Computed values

Q: What does r2SCAN molecular dynamics give for the recoil ejection of MoF3S from the surface of monolayer MoS2 decorated with F at 2.9 per nm² (COM kick to MoF3S along the outward normal, E_recoil = 2.295 eV, 1 Mo-S bond to slab, group's Mo at depth 1.57 Å from topmost atom, A_cell = 1.40 nm², T = 0 K, one run)?
A: The local moment μ(MoF3S) (within atomic spheres, t = 37.46 fs) is 0.00 μ_B, the local moment μ(MoF3S) (within atomic spheres, t = 83.23 fs) is 0.53 μ_B and the local moment μ(MoF3S) (within atomic spheres, t = 158.42 fs) is 0.96 μ_B.